Calculated properties

With r2SCAN, we obtain for orthorhombic RhCuSr2O5 (space group Cmc2_1, orthorhombic) a site-averaged Cu spin moment (incl. induced contributions) of 0.67 μ_B and a site-averaged Rh spin moment (incl. induced contributions) of 0.83 μ_B.
With r2SCAN, we obtain for cubic ZnPdTi6 (space group Pm-3, cubic) (remark: With all its spins parallel, the crystal lies 6.2 meV per spin above this order in r2SCAN, which is far more than in the model. So its spins don't follow the model, and none of these values can be relied on) a site-averaged Ti spin moment (incl. induced contributions) of 0.57 μ_B.
Calculations on rhombohedral TcCoF6 (space group R-3, rhombohedral) with r2SCAN+U yield a site-averaged Co spin moment (incl. induced contributions) of 3 μ_B and a site-averaged Tc spin moment (incl. induced contributions) of 3 μ_B.
Calculations on tetragonal Pt4Pd3Rh (space group I4/mmm, tetragonal) with r2SCAN yield a site-averaged Rh spin moment (incl. induced contributions) of 0.85 μ_B and a site-averaged Pt spin moment (incl. induced contributions) of 0.29 μ_B.
Calculations on tetragonal AlMoV2 (space group P4/mmm, tetragonal) with r2SCAN yield a site-averaged V spin moment (incl. induced contributions) of 0.95 μ_B.
With r2SCAN, we obtain for tetragonal CaAgK2F6 (space group P4/mmm, tetragonal) a site-averaged Ag spin moment (incl. induced contributions) of 0.95 μ_B.
Calculations on A15 trivanadium silicide (space group Pm-3n, cubic) with r2SCAN yield a site-averaged V spin moment (incl. induced contributions) of 0.25 μ_B.
Calculations on hexagonal Sn3Y2La3 (space group P6_3/mcm, hexagonal) with r2SCAN yield a site-averaged La spin moment (incl. induced contributions) of 0.62 μ_B and a site-averaged Y spin moment (incl. induced contributions) of 0.38 μ_B.
Calculations on monoclinic RuHgAg2F8 (space group P2/m, monoclinic) with r2SCAN yield a site-averaged Ru spin moment (incl. induced contributions) of 2 μ_B.
Calculations on monoclinic RhSr2F8 (space group C2/m, monoclinic) with r2SCAN yield a site-averaged Rh spin moment (incl. induced contributions) of 1 μ_B.
Calculations on tetragonal IrCaSr2O6 (space group I4/m, tetragonal) with r2SCAN yield a site-averaged Ir spin moment (incl. induced contributions) of 2.84 μ_B.
With r2SCAN, we obtain for Co5MnSe8 (space group F-43m) a site-averaged Mn spin moment (incl. induced contributions) of 4.7 μ_B.